DFT results

CsKSn2 in C2/c
functional: r2SCAN meta-GGA
volume: 45.5 Å^3/atom

rhombohedral LaSrAsTe in R3m
functional: r2SCAN+rVV10
magnetization M: 0.00 μB/atom

tetragonal lithium cobalt zirconium oxide (Li2CoZrO4) in I-4m2
functional: r2SCAN+U
largest atom-resolved magnetic moment: 2.58 μ_B
μ_0M_s: 0.00 T
FM stabilisation energy against the most favourable competing order: -62 meV per magnetic atom

Li3Ag2 in Immm, no spin
functional: r2SCAN meta-GGA
enthalpy of formation: -0.15 eV per atom

Sr2MnIF5 in C2/m, element: Mn
functional: r2SCAN+U+V (U and V by linear response)
maximum local magnetic moment (r2SCAN+U+V): 4.17 μ_B

tetragonal sodium ruthenium antimonide (NaRuSb) in P4/nmm, NSP calculation
functional: r2SCAN meta-GGA
volume: 22.3 Å^3/atom

orthorhombic AgNaPO4 in Pccm
functional: r2SCAN meta-GGA
magnetization M: 0.00 μB/atom

Cs2Ba2Sr2W2O11 in P1
functional: GGA-PBEsol
magnetization M: 0.00 μB/atom

orthorhombic barium vanadium sulfide in Cmmm
functional: GGA-PBE
enthalpy of formation: -1.29 eV per atom

PtCOI2 in P-1
functional: r2SCAN+D4
magnetization M: 0.00 μB/atom

monoclinic strontium vanadium oxide (SrV8O20) in P2
functional: HSE06 hybrid DFT
calculated band gap E_g: 2.06 eV

rock-salt cesium fluoride in Fm-3m
functional: r2SCAN+rVV10
calculated direct gap E_g^dir: 6.09 eV